DFT results

hexagonal La2O3 (P-3m1), vacancy of La, charge 0, spin 1/2, about C1 symmetry, nucleus: O with 1 O at 1.33 Å and 5 La at 2.78 to 2.91 Å, 1.33 Å from the atom with the most spin; r2SCAN on HSE06 geometries (remark: a lower, rearranged state exists; the state is in doubt; in a test radical the isotropic part was over 25% off the all-electron value); ¹⁷O isotropic hyperfine coupling constant -49.8 MHz; anisotropic ¹⁷O hyperfine coupling constant b (A∥ = a + 2b) -64.7 MHz
H-terminated Si(100)-(2×1), one H per surface dimer atom, Si3H8 adsorbed, 1.18 nm² cell; transition-state theory on ωB97M-V//r2SCAN+rVV10 (remark: not checked against measurements); base-10 logarithm of the rate constant for desorption of the intact molecule in s⁻¹ at 150 °C 10.9; base-10 logarithm of the rate constant for desorption of the intact molecule in s⁻¹ at 250 °C 12.0; base-10 logarithm of the rate constant for desorption of the intact molecule in s⁻¹ at 350 °C 12.8
the gas-phase dissociation AlH(OH)2 → Al(OH)2 + H; CCSD(T)//ωB97X-D3(BJ) (remark: not checked against measurements); bond dissociation energy at 0 K 3.67 eV
the reaction CHNH* → CNH* + H* on Mo(321); harmonic transition-state theory on rev-vdW-DF2 (remark: this method missed its lab check on barriers); log10 k_fwd (s⁻¹) at 200 °C 9.0; log10 k_fwd (s⁻¹) at 300 °C 9.8; log10 k_fwd (s⁻¹) at 400 °C 10.3; 300 °C reverse rate constant per site at unit coverages, log10(k/s⁻¹) 5.0
amorphous SiO₂ surface carrying 4.1 × 10¹⁴ OH/cm², band of the O-H stretch of hydrogen-bonded OH bonded to Si (the highest in wavenumber of 3 such; one mode per cell) at the reacting site before the step O-H* + HfCl4 → O-HfCl3* + HCl, 1.5 nm² cell; rev-vdW-DF2 (remark: one small patch, and a learned potential made the glass); average length of the stretching bonds 0.980 Å
SiCl(OH)₂-Cl + H₃O⁺(aq) (acid hydrolysis, Si–Cl cleavage), 3 further explicit waters, etchant at 1 mol/L, associative path; DLPNO-CCSD(T)/CBS//B3LYP-D4 plus ωB97M-V/SMD solvation (remark: this method missed its lab check; probably too high, as the hydronium must stay beside the bond); ΔGRC relative to isolated reactants (T = 25 °C) 33.4 kJ mol⁻¹; relative Gibbs energy of TS1 (Si-O formation, 25 °C, separated reactants taken as zero) 72.0 kJ mol⁻¹; G(adduct intermediate) − G(separated reactants) at 25 °C 64.5 kJ mol⁻¹; Gibbs free energy ΔG at 25 °C of the second transition state, in which the Si–Cl bond breaks and H is transferred, referenced to infinitely separated reactants 69.3 kJ mol⁻¹; product-complex free energy at 25 °C, referenced to the free reactants 31.8 kJ mol⁻¹
Ir (Fm-3m), Si on Ir's site at the coherent twin boundary on (111); DFT (r2SCAN); Bader charge on Si at the site closest to the fault plane 0.98 e; nearest-neighbor distance of Si on the site nearest the fault plane 2.692 Å; silicon Bader net charge away from the fault (bulk-like site) 1.00 e; shortest bond length of Si in the bulk-like region away from the fault 2.69 Å; ΔV_rel at a site remote from the fault plane -1.8 Å³
Ta3N5 (Cmcm), Hf on Ta's site, on the 4c site with 6 N neighbours at a mean 2.08 Å; DD-RSH-CAM (remark: this method missed its lab check); q_max (stable charge states) 3 e; lower limit of the stable charge states -1 e
amorphous In-Ga-Zn-O (In:Ga:Zn = 1:4:1), O atom (bonded to 3 Ga; to 2 In and 1 Ga without the defect; 2.61 Å from the defect) at interstitial H (charge -1; as a hydroxyl; nearest metals Ga at 2.4 Å, Ga at 2.5 Å, In at 2.6 Å, Ga at 2.7 Å and In at 2.9 Å); DFT (r2SCAN) (remark: such values missed their lab check; a learned potential made the glass; metals trap two of the electrons, and in HSE06 such forms are almost never as stable as charge +1; includes a lasting rearrangement of the glass); C_Q(¹⁷O) 5.30 MHz; asymmetry parameter η of the electric field gradient tensor 0.19
bare (0001) face of ruthenium, H2 adsorbed on a full inhibitor layer of (dimethylamino)trimethylsilane (bound by SiMe3(NMe2) → SiC5H14N* + ½ H2; 1.9 per nm²), 1.57 nm² cell; r2SCAN+rVV10 (remark: includes a rearrangement of the surface; the adsorbed molecule has a nearly broken bond); change in surface dipole moment per simulation cell upon adsorption (positive when its positive end faces outward) -0.06 e Å; ΔΦ 0.05 eV; ZPE correction to the adsorption energy 0.11 eV; harmonic entropy change of adsorption, ΔS_ads(250 °C, 1 bar) -114 J/(mol K)
bare Cu(111), Si atom (in Cl3Si; bonded to 3 Cl, and to Cu of the surface) of reacted SiCl4 (split into Cl3Si (on Cu) and Cl (on Cu)), coverage 1.14 per nm²; RPBE ΔSCF on r2SCAN+rVV10 geometries (remark: its lab check passed, but had no case like this; other products may be lower); Si 2p3/2 BE (vs. EF, one-point calibration to experiment) 101.39 eV
pair of neutral Co and Pt atoms in vacuum, lowest electronic state found, relative to the separate atoms; scalar-relativistic ωB97M-V (remark: not checked against measurements); interatomic potential energy U(r) at r = 0.8 Å 420.7 eV; interatomic potential energy U(r) at r = 0.9 Å 247.0 eV
AlOF (amorphous), ligand transfer F* + BCl3 → Cl* + BFCl2, which hands Cl to a top Al atom (originally bonded to 4 F and 2 O), 1.39 nm² cell; r2SCAN+rVV10 (remark: this method missed its lab check on barriers; a lower path may exist; much of the barrier may be the way back from a partly reacted state; one site of one small amorphous model; the barrier may be largely the molecule's release from another site; the starting site has a lower form); barrier height measured from the adsorbed state 0.52 eV; energy of the TS referenced to the separated reactants -0.11 eV; reverse reaction barrier with the products still adsorbed 0.83 eV; Ea,overall (largest rise from any state to a later one, incl. desorption) 0.67 eV
Ir adatom on the Si-terminated IrSi(011) surface (MnP structure), ideal cut, lowest-energy termination; DFT-PBEsol (remark: the same calculation in r2SCAN missed its lab check on pure metals' adatoms; the perfect crystal would probably distort at 0 K; a lower path may exist; the crystal distorts easily, so it may depend on the cell; may not be converged with the cell's size); diffusion activation energy Q = E_f + Em along [100], stoichiometric crystal at 300 °C 2.99 eV
Co single atom on pristine GaS monolayer, free-standing; HSE06+rVV10 on r2SCAN+rVV10 geometries (remark: the same calculation in r2SCAN+rVV10 missed its lab check); depth of the deepest binding site below the free-atom energy (positive if bound) 2.50 eV; ETS − E_free atom for penetration through the sheet -0.57 eV
the reaction CHC(O)CHC(C)O* → CC(O)CHC(C)O* + H* on Rh(211); harmonic transition-state theory on rev-vdW-DF2 (remark: this method missed its lab check on barriers); log10 k_fwd (s⁻¹) at 200 °C 9.0; log10 k_fwd (s⁻¹) at 300 °C 9.8; log10 k_fwd (s⁻¹) at 400 °C 10.4; 300 °C reverse rate constant per site at unit coverages, log10(k/s⁻¹) 3.8
AcBbA BcCaB → AcBbA CaAbC sliding pathway of bilayer α-In₂Se₃ with its four-coordinate sides face to face, under a vertical pressure of 1 GPa, sites lettered from the bottom, anions in capitals; optB86b-vdW (remark: not checked against measurements); 2D stiffness coefficient C11 of a single layer 67.0 N/m; 2D stiffness coefficient C12 of a single layer 26.5 N/m
hydroxylated monoclinic HfO₂(-111) slab carrying 2.3 terminal OH groups, 2.3 bridging OH groups and 2.3 H₂O molecules per square nanometer of surface, surface Hf atom (bonded to 6 O; 2.1 Å below the surface's top heavy atom; one of 3 alike); r2SCAN ΔSCF on r2SCAN+rVV10 geometries (remark: its lab check passed, but had no case like this; its calibration, in a metal, may not carry over; less sure for a transition metal in a compound); EB(Hf 4f7/2) (E_vac = 0, calibrated to one experimental line) 21.13 eV
amorphous TiO2 with 4.1 OH per nm², reaction Mo(NtBu)2(NMe2)2 → Mo(NtBu)2(NMe2)* + NMe2* (Mo(NtBu)2(NMe2)2 = bis(tert-butylimido)bis(dimethylamido)molybdenum), 1.46 nm² cell; rev-vdW-DF2//r2SCAN+rVV10 (remark: not checked against measurements; one patch of a glass that a learned potential made); reaction energy with the products still adsorbed, referenced to the separated reactants -1.15 eV
amorphous ZrO2, reaction Zr-O + H2O → Zr-OH + H-O of one molecule with one Zr-O bond, at one 2.05 Å bond picked as typical, with the attacked Zr bonded to 6 O, and the leaving O to 3 Zr at angles of 99° and 125° to the bond, at the transition state; r2SCAN+rVV10 (remark: a learned potential made the glass; other bonds change too; the attacked bond doesn't fully break); Bader effective charge of the Zr being attacked 2.68 e; atoms-in-molecules (AIM) net charge of the leaving oxygen -1.32 e; Bader effective charge of the O atom originating from the molecule -1.31 e; AIM charge on the hydrogen atom being transferred 0.60 e
amorphous InGaZnO₄ with a low mass density of 5.53 g cm⁻³, Ga atom (bonded to 4 O at 1.81 to 1.88 Å) (the lower in coupling of 2 such), defect-free, quenched sample 8; r2SCAN with semicore states (remark: such values missed their lab check; a learned potential made the glass; the sign means little, as η is near 1); C_Q(⁷¹Ga) -12.8 MHz
BN (P63/mmc), cleavage on the (0001) plane, layered hexagonal structure, cut between atomic planes 3.26 Å apart, with B and N outermost on both sides; optB88-vdW on rescaled r2SCAN+rVV10 geometries (remark: not checked against measurements); relaxed work of separation W_sep in the 1×1 surface cell (both surfaces combined) 0.444 J/m2; rigid W_sep (both faces together, unrelaxed) 0.444 J/m2; maximum cohesive stress σ_max for rigid separation, estimated at the r2SCAN+rVV10 peak position 2.33 GPa
gallium zinc oxide (amorphous, 5 Ga per 1 Zn), Ga atom (with a share of the trapped electrons; neighbours O at 1.92, 2.07 and 2.16 Å; H at 1.70 Å; nearest metal Ga at 2.54 Å; 1.17 Å from the defect) at an O vacancy holding one H (charge -1; as H on metal; the missing O was bonded to 2 Ga and 1 Zn; nearest metals Ga at 1.2 Å, Ga at 1.8 Å, Zn at 2.5 Å, Ga at 3.3 Å and Ga at 3.3 Å); DFT (r2SCAN) (remark: not checked against measurements; a learned potential made the glass; metals trap two of the electrons, and in HSE06 such forms are almost never as stable as charge +1; without the cell's charged background, about 0.2 eV higher per unit of positive charge; with the core hole its sign may differ); initial-state Ga 1s core-level binding energy shift relative to the Ga average in the defect-free film 0.00 eV; change in the atom's initial-state Ga 1s binding energy on introducing the defect -0.13 eV
gas-phase reaction RuCp(SiH3)(CO)2 → Ru(SiH3)(CO)2 + Cp; ωB97M-V//PBE0-D3(BJ) (remark: not checked against measurements; unsure, as CCSD(T) disagrees); bond dissociation energy at 298 K (as an enthalpy) 454.5 kJ mol⁻¹; ΔGr at 298 K and 1 bar 388 kJ mol⁻¹; ΔGr at 500 K and 1 bar 342 kJ mol⁻¹; ΔGr at 700 K and 1 bar 297 kJ mol⁻¹
Y/Nb co-doped tetragonal HfO₂ (P42/nmc) with 6.25% Y and 6.25% Nb on the cation sites, stress-free, one quasi-random Hf28Y2Nb2O64 cell; HSE06 on r2SCAN+rVV10 geometries (remark: not checked against measurements); HOMO offset relative to the polar orthorhombic Pca2_1 phase, with levels aligned at the anions -0.08 eV; conduction-band offset relative to the polar Pca21 phase (anion-aligned) 0.12 eV
the gas-phase dissociation TiCl3(OH)⁻ → TiCl2(OH)⁻ + Cl; ωB97M-V//ωB97X-D3(BJ) (remark: not checked against measurements; unsure, as CCSD(T) disagrees; a structure keeps a stray imaginary mode); D(0 K) 4.83 eV
La₇Pd₃ (P6₃mc, hexagonal), r2SCAN structure; r2SCAN + SOC + Boltzmann transport with a constant relaxation time (remark: the same calculation in r2SCAN missed its lab check on Hall coefficients for a constant mean free path); ordinary RH at 295 K (H ∥ a, low-field limit, negative if electron-like) 5.76 ×10⁻¹⁰ m³/C; normal Hall coefficient at 295 K in a weak magnetic field parallel to c (negative for n-type conduction) -10.4 ×10⁻¹⁰ m³/C; orientation-averaged normal Hall coefficient at 295 K (low field, negative for n-type conduction) 0.368 ×10⁻¹⁰ m³/C
gas-phase reaction SiH3I → SiHI + H2; rev-vdW-DF2//PBE0-D3(BJ) (remark: the same calculation in ωB97M-V missed its lab check on main-group barriers); single-step activation enthalpy at 298 K 216.4 kJ mol⁻¹
trimethylaluminium on clean Ag(111), coverage 0.87 per nm², intact; r2SCAN+rVV10; q_ads (Bader, net) -0.02 e; adsorbate-induced work-function shift, Δφ -0.08 eV
indium gallium oxide (amorphous, 1 In per 2 Ga), O atom (bonded to 1 In and 2 Ga; 2.82 Å from the defect) at interstitial H (charge -1; as H on metal; nearest metals In at 1.9 Å, In at 1.9 Å, Ga at 2.7 Å, Ga at 2.8 Å and Ga at 3.3 Å); HSE06 on r2SCAN geometries (remark: such values missed their lab check; a learned potential made the glass; usually not the lowest form at this charge); C_Q(¹⁷O) 5.85 MHz
vanadium on W's site beside C on S's site in free-standing monolayer 2H-WS2; dielectric-dependent range-separated hybrid r2SCAN (remark: such values missed their lab check); donor level (1+/0) above Ev 0.26 eV; donor ionization energy (1+/0) 2.66 eV; ε(+1/0) vs. vacuum -6.17 eV; acceptor ionization energy (0/1−) 1.26 eV; acceptor level (0/1−) below Ec 1.67 eV; ε(0/-1) vs. vacuum -5.17 eV
tetragonal (P4mm) PbZr₀.₅Ti₀.₅O₃(001) sandwiched between SrO-terminated SrMoO₃(001) electrodes under short-circuit conditions, 17 cation planes thick, ending in (Zr,Ti)O2, ordered alloy, cubic perovskite SrMoO3 strained to fit the film, abrupt single-domain model; HSE06 band edges on the r2SCAN+rVV10 line-up (remark: this method missed its lab check; carriers spilled into the film in r2SCAN+rVV10, so barriers and fields reflect a pinned band edge, not the interface); Schottky barrier for electrons ΦBn (P away from the contact) 1.60 eV; electron injection barrier at the electrode to which the polarization points -0.25 eV; hole SBH at the interface on the tail side of the polarization vector 1.97 eV; EF − EV at the interface that the polarisation points towards 3.82 eV